Simulation summary

When ZnBa$_2$NSb (P2$_1$/m, No. 11) is calculated with optB88-vdW, the direction-averaged hole mass m$_h$ (harmonic mean) is 0.224 m₀.
When ZnLiNaTe$_2$ (P3m1, No. 156) is calculated with MVS, the direction-averaged hole mass m$_h$ (harmonic mean) is 0.596 m₀.
When Ba2SrBi2 (P-3m1) is calculated with r²SCAN, the direction-averaged hole mass m$_h$ (harmonic mean) is 0.226 m₀, the modulus of rigidity (Hill average) is 10.89 GPa, the modulus of elasticity (Hill average) is 28.67 GPa, the elastic tensor component C$_{11}$ is 42.12 GPa, the elastic tensor component C$_{12}$ is 23.75 GPa and the elastic tensor component C$_{13}$ is 17.12 GPa.
When CdLi$_2$GeS$_4$ (Fmm2, No. 42) is calculated with GGA-PBEsol (remark: doubtful: it relaxed to a cell whose proportions differ from the given one's by over 8%), the direction-averaged hole mass m$_h$ (harmonic mean) is 0.792 m₀.
We ran GGA-PBEsol on ordered K$_{1.5}$Na$_{1.5}$Sb (Cm, No. 8) and found that its direction-averaged hole mass m$_h$ (harmonic mean) is 0.591 m₀.
We ran LDA on a freestanding sheet of TeS$_2$ (C2, No. 5) (1-layer) and found that its direction-averaged hole mass m$_h$ (harmonic mean) is 1.238 m₀.
When Ba2Ga2O5 (C2/m) is calculated with GGA-PBEsol (remark: doubtful), the direction-averaged hole mass m$_h$ (harmonic mean) is 1.272 m₀.
When YVO4 (I41/amd) is calculated with HSE06, the direction-averaged hole mass m$_h$ (harmonic mean) is 4.139 m₀.
We ran r²SCAN on ordered Cd$_{0.2}$Hg$_{0.2}$Mg$_{0.3}$Zn$_{0.3}$Se (Pm, No. 6) and found that its direction-averaged hole mass m$_h$ (harmonic mean) is 0.291 m₀ and its median optical transition energy is 5.606 eV.
When ordered HgSi$_{0.5}$Ge$_{0.5}$O$_3$ (R-3, No. 148) is calculated with GGA-PBEsol, the direction-averaged hole mass m$_h$ (harmonic mean) is 2.073 m₀, the modulus of rigidity (Hill average) is 101.5 GPa, the modulus of elasticity (Hill average) is 262.4 GPa, the highest Γ-point phonon frequency of the simulation cell is 717.6 cm-1, the median optical transition energy is 7.790 eV and the mixing energy relative to HgGeO$_3$ and HgSiO$_3$ in the R-3c structure is -0.731 meV per atom.
When TiHfCdO$_5$ (Cmc2$_1$, No. 36) is calculated with GGA-PBEsol (remark: doubtful), the direction-averaged hole mass m$_h$ (harmonic mean) is 5.292 m₀.
When SiGe$_4$C$_3$ (I-42m, No. 121) is calculated with GGA-PBEsol (remark: doubtful: the gap is so narrow that the bands may be inverted), the direction-averaged hole mass m$_h$ (harmonic mean) is 0.252 m₀.
We ran GGA-PBEsol on CaCs$_2$ClI$_3$ (Immm, No. 71) (remark: doubtful) and found that its direction-averaged hole mass m$_h$ (harmonic mean) is 1.420 m₀.
When ordered Rb$_{0.5}$K$_{0.5}$C (Pnma, No. 62) is calculated with SCAN+rVV10, the direction-averaged hole mass m$_h$ (harmonic mean) is 2.297 m₀.
When ordered Ba$_{0.5}$Sr$_{0.375}$Ca$_{0.125}$Te (R-3m, No. 166) is calculated with r²SCAN, the direction-averaged hole mass m$_h$ (harmonic mean) is 0.443 m₀ and the mixing energy relative to BaSrTe$_2$ and BaCaTe$_2$ in the R-3m structure is 3.656 meV per atom.
When ordered AcOBr$_{0.25}$Cl$_{0.75}$ (I4mm, No. 107) is calculated with GGA-PBEsol (remark: doubtful), the direction-averaged hole mass m$_h$ (harmonic mean) is 1.486 m₀.
We ran GGA-PBEsol on Ca$_4$H$_6$BrCl (C2/m, No. 12) and found that its direction-averaged hole mass m$_h$ (harmonic mean) is 0.199 m₀, its modulus of rigidity (Hill average) is 30.71 GPa, its modulus of elasticity (Hill average) is 75.69 GPa, its highest Γ-point phonon frequency of the simulation cell is 1124 cm-1, its mixing energy relative to Ca$_2$H$_3$Br and Ca$_2$H$_3$Cl in the P-3m1 structure is 2.794 meV per atom and its ν$_H$ is 0.232.
We ran optPBE-vdW on ThCs$_2$H$_2$S$_4$ (P-1, No. 2) (remark: doubtful) and found that its direction-averaged hole mass m$_h$ (harmonic mean) is 1.141 m₀.
When delafossite AgInO2 (R-3m) is calculated with HSE06 (remark: doubtful), the direction-averaged hole mass m$_h$ (harmonic mean) is 1.265 m₀.
We ran r²SCAN on Cs2TiBr5I (I4mm) and found that its direction-averaged hole mass m$_h$ (harmonic mean) is 0.948 m₀.
We ran PBEsol+D3 on ordered Sr$_2$Si$_{0.5}$Ge$_{0.5}$F$_8$ (C2/m, No. 12) (remark: doubtful) and found that its direction-averaged hole mass m$_h$ (harmonic mean) is 2.815 m₀.
We ran TASK on a freestanding sheet of Ga$_2$InTe$_2$Se (Cm, No. 8) (2 layers thick) and found that its direction-averaged hole mass m$_h$ (harmonic mean) is 0.483 m₀.
We ran r2SCAN+D3(BJ) on HgMg2S2Te (P3m1) and found that its direction-averaged hole mass m$_h$ (harmonic mean) is 0.255 m₀.
We ran GGA-PBEsol on Mg3ZnCd6S2Te8 (P1) (remark: doubtful: it relaxed to a cell whose proportions differ from the given one's by over 8%) and found that its direction-averaged hole mass m$_h$ (harmonic mean) is 0.441 m₀ and its mixing energy relative to Mg$_2$Cd$_3$STe$_4$ and Zn$_2$Cd$_3$STe$_4$ in the Imm2 structure is 1.240 meV per atom.
When Al2PAs (Pca21) is calculated with GGA-PBEsol, the direction-averaged hole mass m$_h$ (harmonic mean) is 0.370 m₀, the modulus of rigidity (Hill average) is 45.76 GPa, the modulus of elasticity (Hill average) is 114.9 GPa, the ν$_H$ is 0.256 and the H$_V$ (empirical estimate) is 6.910 GPa.
We ran rVV10 on a sheet of WMoTe4 (Cmm2) (3 layers) (remark: doubtful) and found that its direction-averaged hole mass m$_h$ (harmonic mean) is 2.145 m₀.
When a 2D form of ordered ReS1.5Se0.5 (P-1) (2L) is calculated with LDA, the direction-averaged hole mass m$_h$ (harmonic mean) is 1.603 m₀.
We ran MVS on Al4InGaP4As2 (Cm, no. 8) and found that its direction-averaged hole mass m$_h$ (harmonic mean) is 0.354 m₀.
We ran mBEEF on Rb2SrSe2O8 (R-3m) (remark: doubtful) and found that its direction-averaged hole mass m$_h$ (harmonic mean) is 8.085 m₀.
We ran MS1 on CuScSrTe$_3$ (P2$_1$/m, No. 11) and found that its direction-averaged hole mass m$_h$ (harmonic mean) is 0.453 m₀.
We ran GGA-PBEsol on YK$_2$O$_6$I (Fm-3m, No. 225) (remark: doubtful) and found that its direction-averaged hole mass m$_h$ (harmonic mean) is 1.747 m₀.
When BiSrNa (P-62m, No. 189) is calculated with r²SCAN, the direction-averaged hole mass m$_h$ (harmonic mean) is 0.196 m₀.